## TiRu2Zn2 (I4/mmm)
r²SCAN results
formation energy: -0.33 eV per atom

## triclinic As11 Br12 Cu1 S12 (P1)
HSE06+D3 results
remark: the magnetic order is undecided
net magnetic moment: 0.06 μB per atom

## hexagonal Ag1 As1 Ba2 Se1 (P6₃/mmc), (10-11) facet
r2SCAN+rVV10 results
remark: may be polar
surface energy: 0.83 J/m²

## Ti2AlGeSi2 (Amm2)
r²SCAN results
net magnetic moment: 0.00 μB per atom

## Sr3Ta4O13 (P21)
r2SCAN+rVV10 results
net magnetic moment: 0.00 μB per atom

## rhombohedral iridium telluride Ir₂Te₃ (R-3c)
r²SCAN results
bulk modulus: 125 GPa

## SiC (P-6m2)
HSE results
calculated least direct gap: 3.00 eV
density: 3.18 g/cm³
observed: SiC (3C, F-43m): smallest direct gap 6.0 eV (298 K); SiC (carborundum): density 3.17 g/cm³

## Hf13Mo3N16 (Cmmm)
r²SCAN results
shear modulus: 148 GPa
Young's modulus: 369 GPa